When neutral Vac_V in TiV₂Si₆ [C222, no. 21] (36-atom cell) is calculated with MS-PBEl, the electronic DOS in a window of about ±0.4 eV centered on the Fermi energy is 0.366 states/eV per atom.